| compound | space group | functional | remark | result |
|---|---|---|---|---|
| scandium platinum silicide (Sc2Pt3Si2) | Pbam | r²SCAN with spin–orbit coupling | The undoped crystal's own electrons and holes change the coefficient by 10 μV/K or more up to 10²¹ per cm³ at 300 K, up to 10²¹ at 600 K and up to 10²¹ at 900 K, and the second set's often at heavier doping and lower temperature too. Those values hang on the overlap, and on giving electrons and holes the same relaxation time. HSE06 gives these bands no gap | intrinsic a-axis conductivity normalised by the relaxation time τ at 300 K 25 ×10¹⁸ per Ω m s; intrinsic a-axis conductivity normalised by the relaxation time τ at 600 K 28 ×10¹⁸ per Ω m s; intrinsic a-axis conductivity normalised by the relaxation time τ at 900 K 31 ×10¹⁸ per Ω m s; ratio of b-axis electrical conductivity to relaxation time at 300 K without doping 70 ×10¹⁸ per Ω m s; ratio of b-axis electrical conductivity to relaxation time at 600 K without doping 68 ×10¹⁸ per Ω m s; ratio of b-axis electrical conductivity to relaxation time at 900 K without doping 65 ×10¹⁸ per Ω m s |
| In2GeTe4 | I-42m | r²SCAN with spin–orbit coupling | The undoped crystal's own electrons and holes change the coefficient by 10 μV/K or more up to 10¹⁹ per cm³ at 300 K, up to 10²⁰ at 600 K and up to 10²⁰ at 900 K, and the second set's often at heavier doping and lower temperature too. Those values, of which some even have their sign reversed, hang on the gap, and on giving electrons and holes the same relaxation time. r2SCAN usually makes a gap too narrow. HSE06 gives these bands a gap of 0.29 eV | relaxation-time-normalized electrical conductivity of the undoped crystal at 300 K 1.0 ×10¹⁸ per Ω m s; relaxation-time-normalized electrical conductivity of the undoped crystal at 600 K 4.5 ×10¹⁸ per Ω m s; relaxation-time-normalized electrical conductivity of the undoped crystal at 900 K 9.4 ×10¹⁸ per Ω m s |
| MoSBr | F-43m | r²SCAN with spin–orbit coupling | The undoped crystal's own electrons and holes change the coefficient by 10 μV/K or more up to 10¹⁸ per cm³ at 600 K and up to 10²⁰ at 900 K, and the second set's often at heavier doping and lower temperature too. Those values, of which some even have their sign reversed, hang on the gap, and on giving electrons and holes the same relaxation time. r2SCAN usually makes a gap too narrow. HSE06 gives these bands a gap of 1.72 eV; The holes are so heavy that they may hop rather than move in bands, which the calculation assumes | relaxation-time-normalized electrical conductivity of the undoped crystal at 600 K 0.0012 ×10¹⁸ per Ω m s; relaxation-time-normalized electrical conductivity of the undoped crystal at 900 K 0.049 ×10¹⁸ per Ω m s |
| calcium arsenide (CaAs3) | P-1 | r²SCAN with spin–orbit coupling | The undoped crystal's own electrons and holes change the coefficient by 10 μV/K or more up to 10¹⁹ per cm³ at 300 K, up to 10²⁰ at 600 K and up to 10²⁰ at 900 K, and the second set's often at heavier doping and lower temperature too. Those values, of which some even have their sign reversed, hang on the overlap, and on giving electrons and holes the same relaxation time. r2SCAN can close a real gap | electrical conductivity divided by relaxation time (undoped, third-best conducting axis, 300 K) 1.3 ×10¹⁸ per Ω m s; electrical conductivity divided by relaxation time (undoped, third-best conducting axis, 600 K) 2.9 ×10¹⁸ per Ω m s; electrical conductivity divided by relaxation time (undoped, third-best conducting axis, 900 K) 5.0 ×10¹⁸ per Ω m s |
| Cu2MgSiSe4 | I-42m | r²SCAN with spin–orbit coupling | - | intrinsic a-axis conductivity normalised by the relaxation time τ at 900 K 0.0040 ×10¹⁸ per Ω m s; c-axis electrical conductivity per relaxation time σ/τ of the undoped material at 900 K 0.0038 ×10¹⁸ per Ω m s |
| thallium oxide (Tl4O3) | P2_1/m | HSE06 with spin–orbit coupling | - | intrinsic conductivity per unit relaxation time (σ/τ) along the best-conducting principal axis at T = 600 K 7.8e-05 ×10¹⁸ per Ω m s; intrinsic conductivity per unit relaxation time (σ/τ) along the best-conducting principal axis at T = 900 K 0.0072 ×10¹⁸ per Ω m s; electrical conductivity divided by relaxation time (undoped, second-best conducting axis, 600 K) 5.6e-05 ×10¹⁸ per Ω m s; electrical conductivity divided by relaxation time (undoped, second-best conducting axis, 900 K) 0.0051 ×10¹⁸ per Ω m s; electrical conductivity divided by relaxation time (undoped, third-best conducting axis, 600 K) 5e-05 ×10¹⁸ per Ω m s; electrical conductivity divided by relaxation time (undoped, third-best conducting axis, 900 K) 0.0050 ×10¹⁸ per Ω m s |
| AuS (gold monosulfide) | C2/m | HSE06 with spin–orbit coupling | - | relaxation-time-normalized electrical conductivity of the undoped crystal at 600 K 0.00063 ×10¹⁸ per Ω m s; relaxation-time-normalized electrical conductivity of the undoped crystal at 900 K 0.029 ×10¹⁸ per Ω m s |
| CaNiO3 | P63mc | r²SCAN+U with spin–orbit coupling | - | intrinsic a-axis conductivity normalised by the relaxation time τ at 900 K 0.00053 ×10¹⁸ per Ω m s; c-axis electrical conductivity per relaxation time σ/τ of the undoped material at 900 K 0.00034 ×10¹⁸ per Ω m s |
| niobium palladium sulfide (Nb2PdS6) | C2/m | HSE06 with spin–orbit coupling | - | intrinsic conductivity per unit relaxation time (σ/τ) along the best-conducting principal axis at T = 300 K 11 ×10¹⁸ per Ω m s; intrinsic conductivity per unit relaxation time (σ/τ) along the best-conducting principal axis at T = 600 K 28 ×10¹⁸ per Ω m s; intrinsic conductivity per unit relaxation time (σ/τ) along the best-conducting principal axis at T = 900 K 46 ×10¹⁸ per Ω m s; electrical conductivity divided by relaxation time (undoped, second-best conducting axis, 300 K) 1.5 ×10¹⁸ per Ω m s; electrical conductivity divided by relaxation time (undoped, second-best conducting axis, 600 K) 3.8 ×10¹⁸ per Ω m s; electrical conductivity divided by relaxation time (undoped, second-best conducting axis, 900 K) 6.2 ×10¹⁸ per Ω m s |
| CaRh2O4 | Pnma | r²SCAN with spin–orbit coupling | The undoped crystal's own electrons and holes change the coefficient by 10 μV/K or more up to 10¹⁹ per cm³ at 900 K, and the second set's often at heavier doping and lower temperature too. Those values, of which some even have their sign reversed, hang on the gap, and on giving electrons and holes the same relaxation time. r2SCAN usually makes a gap too narrow. HSE06 gives these bands a gap of 2.76 eV; The holes are so heavy that they may hop rather than move in bands, which the calculation assumes | intrinsic a-axis conductivity normalised by the relaxation time τ at 900 K 0.0058 ×10¹⁸ per Ω m s; ratio of b-axis electrical conductivity to relaxation time at 900 K without doping 0.0066 ×10¹⁸ per Ω m s; c-axis electrical conductivity per relaxation time σ/τ of the undoped material at 900 K 0.0055 ×10¹⁸ per Ω m s |
| CuGa3As2Te2 | P-4m2 | HSE06 with spin–orbit coupling | - | relaxation-time-normalized electrical conductivity of the undoped crystal at 600 K 0.0012 ×10¹⁸ per Ω m s; relaxation-time-normalized electrical conductivity of the undoped crystal at 900 K 0.037 ×10¹⁸ per Ω m s |
| Cu2Al2TeS3 | C2 | r²SCAN with spin–orbit coupling | - | intrinsic conductivity per unit relaxation time (σ/τ) along the best-conducting principal axis at T = 900 K 0.00037 ×10¹⁸ per Ω m s; electrical conductivity divided by relaxation time (undoped, second-best conducting axis, 900 K) 0.00034 ×10¹⁸ per Ω m s; electrical conductivity divided by relaxation time (undoped, third-best conducting axis, 900 K) 0.00029 ×10¹⁸ per Ω m s |
| Bi2GeSe4 | R-3m | r²SCAN with spin–orbit coupling | The undoped crystal's own electrons and holes change the coefficient by 10 μV/K or more up to 10¹⁹ per cm³ at 600 K and up to 10²⁰ at 900 K, and the second set's often at heavier doping and lower temperature too. Those values hang on the gap, and on giving electrons and holes the same relaxation time. r2SCAN usually makes a gap too narrow. HSE06 gives these bands a gap of 0.33 eV | intrinsic a-axis conductivity normalised by the relaxation time τ at 300 K 0.016 ×10¹⁸ per Ω m s; intrinsic a-axis conductivity normalised by the relaxation time τ at 600 K 0.45 ×10¹⁸ per Ω m s; intrinsic a-axis conductivity normalised by the relaxation time τ at 900 K 1.9 ×10¹⁸ per Ω m s; c-axis electrical conductivity per relaxation time σ/τ of the undoped material at 300 K 0.0042 ×10¹⁸ per Ω m s; c-axis electrical conductivity per relaxation time σ/τ of the undoped material at 600 K 0.15 ×10¹⁸ per Ω m s; c-axis electrical conductivity per relaxation time σ/τ of the undoped material at 900 K 0.72 ×10¹⁸ per Ω m s |
| Ga2Se5 | I4/m | r²SCAN with spin–orbit coupling | - | intrinsic a-axis conductivity normalised by the relaxation time τ at 900 K 0.00028 ×10¹⁸ per Ω m s; c-axis electrical conductivity per relaxation time σ/τ of the undoped material at 900 K 0.00012 ×10¹⁸ per Ω m s |
| Zr-Co-Bi compound ZrCoBi | F-43m | r²SCAN with spin–orbit coupling | The undoped crystal's own electrons and holes change the coefficient by 10 μV/K or more up to 10¹⁹ per cm³ at 900 K, and the second set's often at heavier doping and lower temperature too. Those values hang on the gap, and on giving electrons and holes the same relaxation time. HSE06 gives these bands a gap of 1.24 eV | relaxation-time-normalized electrical conductivity of the undoped crystal at 600 K 0.00055 ×10¹⁸ per Ω m s; relaxation-time-normalized electrical conductivity of the undoped crystal at 900 K 0.037 ×10¹⁸ per Ω m s |
| NdRuAsO | P4/nmm | HSE | - | intrinsic a-axis conductivity normalised by the relaxation time τ at 300 K 230 ×10¹⁸ per Ω m s; intrinsic a-axis conductivity normalised by the relaxation time τ at 600 K 230 ×10¹⁸ per Ω m s; intrinsic a-axis conductivity normalised by the relaxation time τ at 900 K 220 ×10¹⁸ per Ω m s; c-axis electrical conductivity per relaxation time σ/τ of the undoped material at 300 K 2.1 ×10¹⁸ per Ω m s; c-axis electrical conductivity per relaxation time σ/τ of the undoped material at 600 K 2.2 ×10¹⁸ per Ω m s; c-axis electrical conductivity per relaxation time σ/τ of the undoped material at 900 K 2.4 ×10¹⁸ per Ω m s |
| SrAg2GeSe2S2 | C2 | r²SCAN with spin–orbit coupling | The undoped crystal's own electrons and holes change the coefficient by 10 μV/K or more up to 10¹⁸ per cm³ at 900 K, and the second set's often at heavier doping and lower temperature too. Those values hang on the gap, and on giving electrons and holes the same relaxation time. r2SCAN usually makes a gap too narrow. HSE06 gives these bands a gap of 1.09 eV | intrinsic conductivity per unit relaxation time (σ/τ) along the best-conducting principal axis at T = 300 K 1.2e-05 ×10¹⁸ per Ω m s; intrinsic conductivity per unit relaxation time (σ/τ) along the best-conducting principal axis at T = 600 K 0.011 ×10¹⁸ per Ω m s; intrinsic conductivity per unit relaxation time (σ/τ) along the best-conducting principal axis at T = 900 K 0.15 ×10¹⁸ per Ω m s; electrical conductivity divided by relaxation time (undoped, second-best conducting axis, 300 K) 9.6e-06 ×10¹⁸ per Ω m s; electrical conductivity divided by relaxation time (undoped, second-best conducting axis, 600 K) 0.0094 ×10¹⁸ per Ω m s; electrical conductivity divided by relaxation time (undoped, second-best conducting axis, 900 K) 0.12 ×10¹⁸ per Ω m s |
| RuPSe | P21/c | r²SCAN with spin–orbit coupling | The undoped crystal's own electrons and holes change the coefficient by 10 μV/K or more up to 10¹⁹ per cm³ at 600 K and up to 10²⁰ at 900 K, and the second set's often at heavier doping and lower temperature too. Those values hang on the gap, and on giving electrons and holes the same relaxation time. r2SCAN usually makes a gap too narrow. HSE06 gives these bands a gap of 0.81 eV | electrical conductivity divided by relaxation time (undoped, third-best conducting axis, 300 K) 0.0017 ×10¹⁸ per Ω m s; electrical conductivity divided by relaxation time (undoped, third-best conducting axis, 600 K) 0.11 ×10¹⁸ per Ω m s; electrical conductivity divided by relaxation time (undoped, third-best conducting axis, 900 K) 0.64 ×10¹⁸ per Ω m s |
| PdSb2S4 | P2_1/c | r²SCAN with spin–orbit coupling | The undoped crystal's own electrons and holes change the coefficient by 10 μV/K or more up to 10¹⁹ per cm³ at 900 K, and the second set's often at heavier doping and lower temperature too. Those values hang on the gap, and on giving electrons and holes the same relaxation time. r2SCAN usually makes a gap too narrow. HSE06 gives these bands a gap of 1.40 eV | relaxation-time-normalized electrical conductivity of the undoped crystal at 600 K 0.0035 ×10¹⁸ per Ω m s; relaxation-time-normalized electrical conductivity of the undoped crystal at 900 K 0.083 ×10¹⁸ per Ω m s |
| ZrSe2S | P2_1/m | HSE06 with spin–orbit coupling | - | relaxation-time-normalized electrical conductivity of the undoped crystal at 600 K 0.00012 ×10¹⁸ per Ω m s; relaxation-time-normalized electrical conductivity of the undoped crystal at 900 K 0.012 ×10¹⁸ per Ω m s |
| Sr3ZnSb2O9 | P-3m1 | r²SCAN with spin–orbit coupling | - | relaxation-time-normalized electrical conductivity of the undoped crystal at 900 K 0.0012 ×10¹⁸ per Ω m s |
| wurtzite-stannite Ag2HgSnS4 | - | r²SCAN with spin–orbit coupling | The undoped crystal's own electrons and holes change the coefficient by 10 μV/K or more up to 10¹⁹ per cm³ at 600 K and up to 10¹⁹ at 900 K, and the second set's often at heavier doping and lower temperature too. Those values, of which some even have their sign reversed, hang on the gap, and on giving electrons and holes the same relaxation time. r2SCAN usually makes a gap too narrow. HSE06 gives these bands a gap of 1.04 eV | c-axis electrical conductivity per relaxation time σ/τ of the undoped material at 300 K 0.00089 ×10¹⁸ per Ω m s; c-axis electrical conductivity per relaxation time σ/τ of the undoped material at 600 K 0.098 ×10¹⁸ per Ω m s; c-axis electrical conductivity per relaxation time σ/τ of the undoped material at 900 K 0.59 ×10¹⁸ per Ω m s |
| copper indium gallium telluride (Cu2InGaTe4) | I-4 | r²SCAN with spin–orbit coupling | The undoped crystal's own electrons and holes change the coefficient by 10 μV/K or more up to 10¹⁸ per cm³ at 600 K and up to 10¹⁹ at 900 K, and the second set's often at heavier doping and lower temperature too. Those values, of which some even have their sign reversed, hang on the gap, and on giving electrons and holes the same relaxation time. r2SCAN usually makes a gap too narrow. HSE06 gives these bands a gap of 1.00 eV | relaxation-time-normalized electrical conductivity of the undoped crystal at 300 K 0.00011 ×10¹⁸ per Ω m s; relaxation-time-normalized electrical conductivity of the undoped crystal at 600 K 0.027 ×10¹⁸ per Ω m s; relaxation-time-normalized electrical conductivity of the undoped crystal at 900 K 0.23 ×10¹⁸ per Ω m s |
| barium platinum arsenide (BaPt4As6) | C2/c | r²SCAN with spin–orbit coupling | The undoped crystal's own electrons and holes change the coefficient by 10 μV/K or more up to 10¹⁸ per cm³ at 600 K and up to 10¹⁹ at 900 K, and the second set's often at heavier doping and lower temperature too. Those values, of which some even have their sign reversed, hang on the gap, and on giving electrons and holes the same relaxation time. r2SCAN usually makes a gap too narrow. HSE06 gives these bands a gap of 0.64 eV | relaxation-time-normalized electrical conductivity of the undoped crystal at 300 K 0.00041 ×10¹⁸ per Ω m s; relaxation-time-normalized electrical conductivity of the undoped crystal at 600 K 0.089 ×10¹⁸ per Ω m s; relaxation-time-normalized electrical conductivity of the undoped crystal at 900 K 0.70 ×10¹⁸ per Ω m s |